Simulation summary

orthorhombic Na3AlAs2 in Ibam, #72 by DD-r2SCANH with spin-orbit coupling -> lowest direct band-to-band transition energy minus band gap in DD-r2SCANH 0.09 eV
NaGaF4 in I41/a by r2SCAN0 -> theoretical band gap Eg 9.4 eV
monoclinic BaAu2Se2 in C2, #5 by r2SCAN+rVV10 -> net magnetic moment μ 0.0 Bohr magnetons per atom
trigonal SrTaSbO6 in P312, #149 by G0W0 from r2SCAN (with r2SCAN's spin-orbit coupling added) -> theoretical minimum direct band gap (G0W0+SOC) 5.60 eV, theoretical G₀W₀+SOC gap difference Eg(direct) − Eg(fundamental) 0.14 eV
Cs2VAs2 in Ibam, element: V by PBEsol+U+V (U and V by linear response) -> largest magnetic moment on any atom calculated with PBEsol+U+V 1.93 μ_B
orthorhombic Co3NiBeB3 in Pmc21, #26 by PBEsol -> E_form -0.4 eV/atom
monoclinic MnScO3 in P21/c, #14 by r2SCAN+U+rVV10 -> E_form -3.0 eV/atom
rhombohedral Mn2GeSiTe6 in R3, #146, transition: Curie by PBE -> energy cost of spin disorder 42 meV per spin, local magnetic moment ratio m_disordered/m_ordered 98 %, pressure change on spin disordering -0.1 GPa
monoclinic Mn2O(OH)3 in C2/m, #12 by r2SCAN+U+rVV10 -> average volume per atom 9 Å³/atom
K2NaAgTe2 in P-4m2 by r²SCAN -> density 3.99 g/cm^3, E_hull (compound itself excluded from the hull) 15 meV/atom, cohesion energy 2.68 eV/atom
YAu2Ga3 in P6/mmm by r²SCAN -> average volume per atom 19 Å³/atom
monoclinic TiVNi2Si2 in P21/m, #11, spin-restricted by r²SCAN -> incompressibility 200 GPa